Formula; System; Functional; Remark; Result
an isolated pair of neutral Hf and Hg atoms; lowest electronic state found, relative to the separate atoms; scalar-relativistic r2SCAN; not checked against measurements; interaction energy at a separation of 1 Å 313.9 eV
neutral Hf atom interacting with a neutral Tl atom in vacuum; lowest electronic state found, relative to the separate atoms; scalar-relativistic MP2; "not checked against measurements; lacks spin-orbit coupling, which matters here; less sure, as one determinant describes the pair poorly"; interaction energy at a separation of 1.6 Å 26.77 eV
neutral Re atom interacting with a neutral Tl atom in vacuum; lowest electronic state found, relative to the separate atoms; scalar-relativistic MP2; "not checked against measurements; lacks spin-orbit coupling, which matters here"; "interaction energy at a separation of 1.2 Å 145.1 eV; interaction energy at a separation of 1.3 Å 96.11 eV; interaction energy at a separation of 1.4 Å 64.25 eV; interaction energy at a separation of 1.5 Å 43.41 eV; interaction energy at a separation of 1.6 Å 28.99 eV; interaction energy at a separation of 1.8 Å 12.55 eV"